DFT results

the reaction AlH3(N(CH3)3)* → AlH3* + N(CH3)3* on Al/Ru-terminated RuAl(110); RPBE//rev-vdW-DF2 (remark: this method puts whole depositions too far uphill); surface reaction energy ΔE, each adsorbate in its own cell: 0.31 eV
amorphous In2O3, reaction In-O + CH3OH → In-OCH3 + H-O of one molecule with one In-O bond, lowest found in a search over such bonds; r²SCAN+rVV10 (remark: this method missed its lab check on reaction energies; a learned potential made the glass; the search is unsure in glasses with a metal; the attacked bond doesn't fully break); energy of the product minus that of the free molecule plus the empty glass: 0.38 eV
the reaction CH3OH* → CH2OH* + H* on Ru(0001) precovered with 5.9 CO per nm², 1.02 nm² cell; RPBE//rev-vdW-DF2 (remark: not checked against measurements); surface reaction energy ΔE, each adsorbate in its own cell: 0.33 eV
SiH3CH3* → SiH2CH3* + H*, Ni/Si-terminated NiSi(111), 1.9 Me-amd nm⁻² precoverage, 1.54 nm² cell, Me-amd: N,N'-dimethylacetamidinate; RPBE//rev-vdW-DF2 (remark: not checked against measurements; the layer rearranges into a higher form than its reference, and a lower one may exist; the search may have missed a lower arrangement of the layer); surface reaction energy ΔE, each adsorbate in its own cell: -1.24 eV